Within PBEsol, ScInS2 (space group P6_3/mmc) (-1% biaxial strain parallel to (10-10)) is found to have a me* of 0.39 m_e.